Calculated properties

Crystal, Symmetry, System, Method, Remark, Result
Ge5AsTe4, I4/mmm, "(101) surface plane, half a layer of Ge termination above Te, Ge, Te, Ge and Te and, on the other side, half a layer of Ge termination above Te, Ge and As", r2SCAN+rVV10, -, mean surface excess energy per unit area 0.37 J m-2; directionally averaged mean tensile surface stress f -0.1 N/m
NiV4S8, C2/m, "(001) surface, ending in 2 S over V and, on the other side, ending in S over S and 2 V", r²SCAN, -, mean surface excess energy per unit area 0.58 J m-2; directionally averaged mean tensile surface stress f 1.1 N/m
zirconium monosulfide, I41md, "(101) surface plane, S termination above Zr", r²SCAN, -, mean surface excess energy per unit area 1.74 J m-2; directionally averaged mean tensile surface stress f 1.4 N/m
FeCo3Al2, P4/mmm, "(001) surface plane, Co termination above Fe and, on the other side, Al termination above Co and Al", r²SCAN, -, mean surface excess energy per unit area 2.65 J m-2; directionally averaged mean tensile surface stress f 1.3 N/m
Sr2AgAuO4, C2/m, "(010) surface plane, O termination above 2 Sr and, on the other side, AgAuO2 termination above O", r²SCAN, -, mean surface excess energy per unit area 1.13 J m-2; E − E_VBM of occupied surface states 0.60 eV; bulk CBM minus lowest unoccupied surface-state energy 0.74 eV; directionally averaged mean tensile surface stress f 0.7 N/m
Zr5Ga2C3, R-3m, "(0001) surface, ending in Zr over C and, on the other side, ending in Ga over Zr and C", r²SCAN, -, mean surface excess energy per unit area 2.04 J m-2; directionally averaged mean tensile surface stress f 2.2 N/m
ScRhGe, P-62m, "(11-21) surface, ending in 2 Ge over 2 Sc and, on the other side, ending in RhGe over Sc", r²SCAN, -, mean surface excess energy per unit area 1.60 J m-2; directionally averaged mean tensile surface stress f 1.4 N/m
MnNb3S6, P6322, "(10-10) surface plane, Nb2S4 termination above MnNb2S4 and, on the other side, MnNb2S4 termination above MnNb2S4", r²SCAN, -, mean surface excess energy per unit area 1.41 J m-2; directionally averaged mean tensile surface stress f -0.1 N/m
Ba2CoAuN, P4/mmm, "(100) surface plane, BaCoN termination above BaAu and, on the other side, BaAu termination above BaCoN", r²SCAN, -, mean surface excess energy per unit area 0.64 J m-2; directionally averaged mean tensile surface stress f 0.7 N/m
CuZn2InSe4, I-42m, "(110) surface plane, Se termination above 2 Zn and, on the other side, CuInSe2 termination above Se", r²SCAN, -, mean surface excess energy per unit area 0.42 J m-2; directionally averaged mean tensile surface stress f 0.2 N/m
Sc3AgN, I4/mcm, "(110) surface plane, Sc termination above Sc2N2 and, on the other side, Sc2Ag2 termination above Sc", r²SCAN, -, mean surface excess energy per unit area 1.44 J m-2; directionally averaged mean tensile surface stress f 1.0 N/m
Li3Au, Fm-3m, "(111) surface plane, Li termination above Li and Au and, on the other side, Li termination above Au", r²SCAN, -, mean surface excess energy per unit area 0.64 J m-2; directionally averaged mean tensile surface stress f 0.6 N/m
MnF5, P21, "(021) surface, ending in F over F", r2SCAN+rVV10, "The electron affinity lies outside the usual range, so it may be wrong", mean surface excess energy per unit area 0.18 J m-2; directionally averaged mean tensile surface stress f -0.1 N/m
CoRu3, P-6m2, "(10-10) surface plane, CoRu termination above 2 Ru and, on the other side, 2 Ru termination above CoRu", r²SCAN, -, mean surface excess energy per unit area 2.71 J m-2; directionally averaged mean tensile surface stress f 1.1 N/m
Ba4CaMg, P4/mmm, "(101) surface plane, CaMg termination above Ba and, on the other side, Ba termination above Ba and Ba", r²SCAN, -, mean surface excess energy per unit area 0.39 J m-2; directionally averaged mean tensile surface stress f 0.2 N/m
MnPdSb4, P2/m, "(001) surface, ending in Sb over Mn and, on the other side, ending in Sb over Pd", r²SCAN, -, mean surface excess energy per unit area 0.74 J m-2; directionally averaged mean tensile surface stress f 0.6 N/m
skutterudite LaPt4Ge12, -, "(110) surface plane, 2 Ge termination above Pt2Ge2 and, on the other side, Ge termination above 2 Ge", r²SCAN, -, mean surface excess energy per unit area 1.07 J m-2; directionally averaged mean tensile surface stress f -0.3 N/m
TaRuPd2, P4/mmm, "(100) surface plane, TaPd termination above RuPd and, on the other side, RuPd termination above TaPd", r²SCAN, -, mean surface excess energy per unit area 2.52 J m-2; directionally averaged mean tensile surface stress f 2.4 N/m
Ba4Hf3TiO12, Amm2, "(100) surface plane, TiO2 termination above BaO and, on the other side, BaO termination above HfO2, BaO, HfO2, BaO and HfO2", r²SCAN, -, mean surface excess energy per unit area 1.24 J m-2; E − E_VBM of occupied surface states 0.47 eV; directionally averaged mean tensile surface stress f 1.6 N/m
Ba4Y2Cu6O13, Pmmm, "(011) surface, ending in O (out of CuO3) over Ba and, on the other side, ending in CuO2 (out of CuO3) over Y", r²SCAN, -, mean surface excess energy per unit area 1.05 J m-2; directionally averaged mean tensile surface stress f 1.3 N/m
SrPd2Al5, Immm, "(011) surface, ending in Sr over Al and, on the other side, ending in Al over Pd", r²SCAN, -, mean surface excess energy per unit area 1.31 J m-2; directionally averaged mean tensile surface stress f 0.6 N/m
CaCu5-type SrCu5, P6/mmm, "(10-11) surface plane, half a layer of Cu termination above Cu and Cu and, on the other side, half a layer of Cu termination above SrCu2", r²SCAN, -, mean surface excess energy per unit area 1.21 J m-2; directionally averaged mean tensile surface stress f 1.3 N/m
Hf2Al3, Fdd2, "(010) surface plane, half a layer of Hf termination above Al", r²SCAN, -, mean surface excess energy per unit area 2.14 J m-2; directionally averaged mean tensile surface stress f 1.6 N/m
Sr2ScIrO6, C2/m, "(001) surface plane, Sc termination above O and, on the other side, O termination above Sr", r²SCAN, -, mean surface excess energy per unit area 1.84 J m-2; directionally averaged mean tensile surface stress f 0.5 N/m
filled skutterudite LaRu4As12, Im-3, "(110) surface, ending in 2 As over Ru2As2 and, on the other side, ending in As over 2 As", r²SCAN, -, mean surface excess energy per unit area 1.28 J m-2; directionally averaged mean tensile surface stress f 0.1 N/m
Ag2Te2O7, Imma, "(110) surface plane, O termination above O and 2 O and, on the other side, O termination above 2 O", r²SCAN, -, mean surface excess energy per unit area 0.82 J m-2; directionally averaged mean tensile surface stress f 2.0 N/m
Ti3NbAl2C2, P3m1, "(10-11) surface plane, half a layer of C termination above Al, Ti and Ti and, on the other side, half a layer of C termination above Al, Ti and Nb", r²SCAN, -, mean surface excess energy per unit area 2.38 J m-2; directionally averaged mean tensile surface stress f 1.2 N/m
MgIn2SnAs4, I-42m, "(101) surface, ending in half a plane of As over Mg and, on the other side, ending in half a plane of As over In, As and Sn", r2SCAN+rVV10, -, mean surface excess energy per unit area 0.94 J m-2; directionally averaged mean tensile surface stress f 1.1 N/m
Sr2Pt2Ge, Fdd2, "(010) surface plane, Ge termination above Sr and, on the other side, Sr termination above 2 Pt", r²SCAN, -, mean surface excess energy per unit area 0.88 J m-2; directionally averaged mean tensile surface stress f 1.1 N/m
Nd3TaO7, C2221, "(110) surface plane, O termination above 2 O and, on the other side, O termination above O and 2 O", r²SCAN, -, mean surface excess energy per unit area 1.07 J m-2; E − E_VBM of occupied surface states 0.44 eV; directionally averaged mean tensile surface stress f 1.6 N/m
Tm2MgGe2, P4/mbm, "(100) surface plane, Mg termination above Ge and, on the other side, Ge termination above Tm", r²SCAN, -, mean surface excess energy per unit area 1.31 J m-2; directionally averaged mean tensile surface stress f 0.9 N/m
Fe11Si, Cmmm, "(010) surface, ending in Fe3Si over 4 Fe and, on the other side, ending in 4 Fe over 4 Fe", r²SCAN, -, mean surface excess energy per unit area 2.37 J m-2; directionally averaged mean tensile surface stress f 1.6 N/m